DFT results

Crystal & Case & Functional & Remark & Al 2p3/2 binding energy (referenced to the vacuum level of the adsorbate-free surface, calibrated to one measured line) [eV] \\
\hline
a-Al$_{2}$O$_{3}$ (7.2 OH/nm²) & surface Al atom (bonded to 5 O, and to O of the adsorbate; 3.4 Å below the adsorbate-free surface's top heavy atom) beside intact adsorbed H2O, adsorbed at a surface density of 0.90 × 10¹⁴ per cm² & HSE06 ΔSCF on r2SCAN+rVV10 geometries & one small patch, and a learned potential made the glass; the surface is metastable, as it has a lower form; its calibration, in a metal, may not carry over & 79.24 \\